the gas-phase protolysis In(CH3O)F2 + CH3OH → In(CH3O)2F + HF was studied in collision-limit rate theory on PBE0-D3(BJ)//ωB97X-D3(BJ) (remark: the same calculation in ωB97M-V missed its lab check on rates; no saddle was found, and the real rate may be far lower), where its log10 of an upper bound on the rate constant in cm³ molecule⁻¹ s⁻¹ (100 °C, high-pressure limit) equals -14.3, its log10 of an upper bound on the rate constant in cm³ molecule⁻¹ s⁻¹ (200 °C, high-pressure limit) equals -13.5, its log10 of an upper bound on the rate constant in cm³ molecule⁻¹ s⁻¹ (300 °C, high-pressure limit) equals -13.0 and its log10 of an upper bound on the rate constant in cm³ molecule⁻¹ s⁻¹ (400 °C, high-pressure limit) equals -12.7.

Within collision-limit rate theory on PBE0-D3(BJ)//ωB97X-D3(BJ), the gas-phase conversion of RhHCl2 to RhH2Cl via protonolysis by H2 with release of HCl (remark: the same calculation in ωB97M-V missed its lab check on rates; no saddle was found, and the real rate may be far lower; one step's saddle wasn't found in DFT; the pair may lose H2 instead; needs a change of spin, so may be far slower) is found to have a log10 of an upper bound on the rate constant in cm³ molecule⁻¹ s⁻¹ (100 °C, singlet path, high-pressure limit) of -12.0, a log10 of an upper bound on the rate constant in cm³ molecule⁻¹ s⁻¹ (200 °C, singlet path, high-pressure limit) of -11.3, a log10 of an upper bound on the rate constant in cm³ molecule⁻¹ s⁻¹ (300 °C, singlet path, high-pressure limit) of -10.8 and a log10 of an upper bound on the rate constant in cm³ molecule⁻¹ s⁻¹ (400 °C, singlet path, high-pressure limit) of -10.5.

the gas-phase protolysis TiH3F + H2 → TiH4 + HF was studied in collision-limit rate theory on CCSD(T)//ωB97X-D3(BJ) (remark: the same calculation in ωB97M-V missed its lab check on rates; no saddle was found, and the real rate may be far lower), where its log10 of an upper bound on the rate constant in cm³ molecule⁻¹ s⁻¹ (100 °C, high-pressure limit) equals -41.5, its log10 of an upper bound on the rate constant in cm³ molecule⁻¹ s⁻¹ (200 °C, high-pressure limit) equals -34.6, its log10 of an upper bound on the rate constant in cm³ molecule⁻¹ s⁻¹ (300 °C, high-pressure limit) equals -30.0 and its log10 of an upper bound on the rate constant in cm³ molecule⁻¹ s⁻¹ (400 °C, high-pressure limit) equals -26.8.

Within collision-limit rate theory on PW6B95-D3(BJ)//ωB97X-D3(BJ), the gas-phase protolysis Rh(Me-amd)(CO)2 + HBr → RhBr(CO)2 + HMe-amd (HMe-amd: N,N'-dimethylacetamidine, Me-amd: N,N'-dimethylacetamidinate) (remark: the same calculation in ωB97M-V missed its lab check on rates; no saddle was found, and the real rate may be far lower; the pair may be trapped as a complex) is found to have a log10 of an upper bound on the rate constant in cm³ molecule⁻¹ s⁻¹ (100 °C, high-pressure limit) of -10.2, a log10 of an upper bound on the rate constant in cm³ molecule⁻¹ s⁻¹ (200 °C, high-pressure limit) of -9.7, a log10 of an upper bound on the rate constant in cm³ molecule⁻¹ s⁻¹ (300 °C, high-pressure limit) of -9.5 and a log10 of an upper bound on the rate constant in cm³ molecule⁻¹ s⁻¹ (400 °C, high-pressure limit) of -9.5.